Calculated properties

r²SCAN gives orthorhombic Co2NiPt in Pmma a nearest neighbours (Co–Co) of 2.44 Å, a nearest neighbours (Co–Ni) of 2.54 Å and a nearest neighbours (Co–Pt) of 2.56 Å. r²SCAN+rVV10 gives monoclinic S4SbTi in P2/m a nearest neighbours (Ti–S) of 2.44 Å and a nearest neighbours (Sb–S) of 2.56 Å. r²SCAN+rVV10 gives monoclinic Br12Ca5Mg in C2/m a nearest neighbours (Mg–Br) of 2.71 Å and a nearest neighbours (Ca–Br) of 2.87 Å. r²SCAN gives orthorhombic CuS2Y3 in Immm a nearest neighbours (Y–S) of 2.77 Å and a nearest neighbours (Y–Cu) of 2.80 Å. r²SCAN gives tetragonal Rh3RuSc4 in I4/mmm a nearest neighbours (Sc–Rh) of 2.76 Å and a nearest neighbours (Sc–Ru) of 2.76 Å. r²SCAN+rVV10 gives C9H12N2O2S in P21 a nearest neighbours (H–N) of 1.02 Å, a nearest neighbours (C–H) of 1.08 Å, a nearest neighbours (C–C) of 1.39 Å, a nearest neighbours (O–S) of 1.44 Å and a nearest neighbours (C–N) of 1.47 Å. r²SCAN+rVV10 gives YAgNpS4 in Imma a nearest neighbours (Ag–S) of 2.56 Å, a nearest neighbours (Np–S) of 2.68 Å and a nearest neighbours (Y–S) of 2.72 Å. r²SCAN gives tetragonal As2Be2Ra in I4/mmm a nearest neighbours (Be–As) of 2.35 Å and a nearest neighbours (Ra–As) of 3.46 Å. r²SCAN gives CeThPu2N4 in P2/m a nearest neighbours (Ce–N) of 2.52 Å, a nearest neighbours (Th–N) of 2.52 Å and a nearest neighbours (Pu–N) of 2.53 Å. r²SCAN+rVV10 gives monoclinic Ba2CaLaSe4 in P2/m a nearest neighbours (Ca–Se) of 3.02 Å, a nearest neighbours (La–Se) of 3.04 Å and a nearest neighbours (Ba–Se) of 3.24 Å. r²SCAN predicts that orthorhombic Hf2La3N3O4 in Imm2 has a nearest neighbours (Hf–O) of 2.03 Å, a nearest neighbours (Hf–N) of 2.10 Å, a nearest neighbours (La–O) of 2.29 Å and a nearest neighbours (La–N) of 2.48 Å. r²SCAN gives Ba6GaSi2 in Immm a nearest neighbours (Si–Si) of 2.45 Å, a nearest neighbours (Ba–Si) of 3.27 Å and a nearest neighbours (Ba–Ga) of 3.53 Å. r²SCAN gives hexagonal MgSn3Zr5 in P63/mcm a nearest neighbours (Mg–Zr) of 2.94 Å, a nearest neighbours (Zr–Sn) of 2.95 Å and a nearest neighbours (Zr–Zr) of 2.99 Å. r²SCAN+rVV10 gives orthorhombic BFS in Amm2 a nearest neighbours (B–F) of 1.31 Å and a nearest neighbours (B–S) of 1.82 Å. r²SCAN gives orthorhombic Ni3Se8Ta2 in Pbam a nearest neighbours (Ni–Se) of 2.32 Å and a nearest neighbours (Ta–Se) of 2.53 Å. r²SCAN gives monoclinic Ba8N8Ru3 in C2/m a nearest neighbours (Ru–N) of 1.81 Å and a nearest neighbours (Ba–N) of 2.72 Å. r²SCAN gives tetragonal Ag2MgS4Ti in I-4 a nearest neighbours (Ti–S) of 2.28 Å, a nearest neighbours (Mg–S) of 2.44 Å and a nearest neighbours (Ag–S) of 2.55 Å. r²SCAN+rVV10 gives HgICl2 in P-1 a nearest neighbours (Hg–Cl) of 2.30 Å and a nearest neighbours (I–I) of 2.79 Å. r²SCAN gives monoclinic La4Pd2Ru in C2/m a nearest neighbours (La–Ru) of 2.76 Å and a nearest neighbours (Pd–Pd) of 2.92 Å. r²SCAN+rVV10 predicts that monoclinic Cl4F2K2Pa in C2/m has a nearest neighbours (Pa–F) of 2.11 Å, a nearest neighbours (K–F) of 2.68 Å and a nearest neighbours (Pa–Cl) of 2.69 Å. r²SCAN+rVV10 predicts that cubic AcBr6Fr2Na in Fm-3m has a nearest neighbours (Na–Br) of 2.84 Å, a nearest neighbours (Ac–Br) of 2.99 Å and a nearest neighbours (Fr–Br) of 4.12 Å. r²SCAN gives cubic AlCr6Ge in Pm-3 a nearest neighbours (Cr–Cr) of 2.36 Å, a nearest neighbours (Cr–Al) of 2.64 Å and a nearest neighbours (Cr–Ge) of 2.64 Å. r²SCAN gives Sc2Pd2Si3 in Cmcm a nearest neighbours (Si–Si) of 2.29 Å, a nearest neighbours (Pd–Si) of 2.39 Å and a nearest neighbours (Sc–Si) of 2.80 Å. r²SCAN predicts that orthorhombic Au3La2Pd in Pmm2 has a nearest neighbours (Pd–Au) of 2.68 Å, a nearest neighbours (Au–Au) of 2.74 Å, a nearest neighbours (La–Pd) of 3.16 Å and a nearest neighbours (La–Au) of 3.21 Å.